First-principles data

According to DD-r2SCAN, the N_Ga defect in wurtzite GaN [P63mc] (spin-polarized, total moment 1 μB at charge state -1 and 2 μB at charge state -2) (remark: the spin is unsure) has a transition level above valence band (-1/-2) of 2.77 eV and a transition level below conduction band (-1/-2) of 0.92 eV.
At the HSE06 hybrid DFT level, the Ru_i defect in ferroelectric LiNbO3 [R3c] (remark: a lower state may be missing; less sure for a partly filled d or f shell; the host's gap is unsure; the guest may have taken a host atom's site; this method missed its lab check) shows a transition level above valence band (+5/+4) of 1.92 eV, a transition level below conduction band (+5/+4) of 3.31 eV, a transition level above valence band (+4/+3) of 2.67 eV, a transition level below conduction band (+4/+3) of 2.56 eV, a transition level above valence band (+3/+2) of 2.96 eV and a transition level below conduction band (+3/+2) of 2.27 eV.
According to DD-RSH-CAM + a hydrogenic model with r2SCAN's band mass, interstitial Li in MgO [Fm-3m] (remark: a lower state may be missing; the host's gap may be too wide; this method missed its lab check) has a transition level above valence band (+1/0) of 8.47 eV and a transition level below conduction band (+1/0) of 0.05 eV.
At the rev-vdW-DF2 level, Zr_Mo+V_S defect complex in free-standing 2H-MoS2 single layer (remark: such values missed their lab check) shows a transition level above valence band (-1/-2) of 1.61 eV, a transition level below conduction band (-1/-2) of 0.11 eV and a transition level relative to the vacuum level (-1/-2) of -4.55 eV.
At the r2SCAN+rVV10 + spin-orbit coupling level, Zn on Sn's site in free-standing monolayer SnS (puckered) (remark: one charge is never the lowest in HSE06 (negative U); such values missed their lab check) shows a transition level above valence band (0/-1) of 1.91 eV, a transition level below conduction band (0/-1) of -0.12 eV, a transition level relative to the vacuum level (0/-1) of -3.05 eV, a transition level above valence band (-1/-2) of 1.98 eV, a transition level below conduction band (-1/-2) of -0.20 eV and a transition level relative to the vacuum level (-1/-2) of -2.98 eV.
According to dielectric-dependent range-separated hybrid r2SCAN, Mn_Mo+V_Te defect complex in free-standing 2H-MoTe2 single layer (remark: such values missed their lab check) has a transition level above valence band (+1/0) of 0.44 eV, a transition level below conduction band (+1/0) of 1.46 eV, a transition level relative to the vacuum level (+1/0) of -4.96 eV, a transition level above valence band (0/-1) of 0.98 eV, a transition level below conduction band (0/-1) of 0.93 eV and a transition level relative to the vacuum level (0/-1) of -4.42 eV.
According to DD-r2SCAN, the Ca_i defect in c-Si (most stable configuration of each charge state) has a transition level above valence band (+2/+1) of 0.82 eV, a pressure coefficient of the transition level's height above the valence band (+2/+1) of -17 meV/GPa and a pressure coefficient of the transition level's depth below the conduction band (+2/+1) of 0 meV/GPa.
According to HSE06 hybrid DFT, the H_i-F_i associate in fluorite CaF2 (most stable configuration of each charge state) (remark: not checked against measurements) has a transition level above valence band (+1/0) of 0.73 eV, a pressure coefficient of the transition level's height above the valence band (+1/0) of -35 meV/GPa and a pressure coefficient of the transition level's depth below the conduction band (+1/0) of 111 meV/GPa.
At the r2SCAN with HSE06 band edges level, B on O's site in wurtzite BeO [P63mc] (remark: an unsure finite-size correction; may be too deep; the host's gap may be too narrow) shows a transition level above valence band (+5/+3) of 1.96 eV, a transition level below conduction band (+5/+3) of 7.60 eV, a transition level above valence band (+3/+2) of 3.79 eV and a transition level below conduction band (+3/+2) of 5.78 eV.
At the DD-r2SCAN level, the Tc_Si defect in β-Si3N4 [P63/m] (most stable configuration of each charge state) (remark: not checked against measurements) shows a transition level above valence band (+1/0) of 2.25 eV, a pressure coefficient of the transition level's height above the valence band (+1/0) of 6 meV/GPa and a pressure coefficient of the transition level's depth below the conduction band (+1/0) of 8 meV/GPa.
According to HSE06 (relaxed in HSE06), the O-site N dopant in amorphous InGaZnO (In/Ga/Zn = 1/3/2) (on O site, pre-defect bond distances to Ga/Zn/In = 1.84/1.88/2.22 Å) (remark: a learned potential made the glass; not checked against measurements, and a related check on crystals missed; one site in one model) has a transition level above valence band (+1/-1) of 1.40 eV.
At the r2SCAN+rVV10 with HSE06 band edges level, interstitial Ni in ZnTe [F-43m] (remark: a lower state may be missing; spin-orbit coupling matters here, and is left out; less sure for a partly filled d or f shell) shows a transition level above valence band (+1/0) of 0.71 eV and a transition level below conduction band (+1/0) of 1.61 eV.